DFT results

crystal; symmetry; method; d ln M/d ln V; bulk modulus [GPa]
TlGd; P4/mmm, tetragonal; DFT-r2SCAN; 0.07; 56.4
MoNb4Se9S; R3m, rhombohedral; r²SCAN+rVV10; 0.93; 36.1
AuLa6Te2; P-62m, hexagonal; r²SCAN+rVV10; 4.30; 47.5
CoFeSe4; P2/m; r²SCAN+rVV10; 1.58; 44.0